DFT results

CaCuBi (space group F-43m) by PBEsol -> density of electronic states g(E) within roughly 0.2 eV on either side of the Fermi level 0.075 states/eV per atom, shear modulus (VRH average) 34.16 GPa, Young's modulus (Voigt–Reuss–Hill average) 84.85 GPa, elastic stiffness constant C11 107.3 GPa, elastic stiffness constant C12 28.50 GPa, elastic stiffness constant C44 31.05 GPa
HfZrTiPd2Ni2As4 (space group Pm, #6), antimony dopant on an arsenic site (Sb_{As}) (8-fold site), substituted fraction x = 1/16 by r²SCAN+rVV10 -> theoretical energy gap between occupied and unoccupied states 0.000 eV
Ba2ZnIn(110) surface (space group Fm-3m, #225), 11.6 Å slab by r²SCAN+SOC -> WF 2.57 eV
Nb3B4 (space group C2/m, #12), zirconium dopant on a niobium site (Zr_{Nb}) (7-fold site), substituted fraction x = 1/15 by HSE06 -> substitution energy 0.07 eV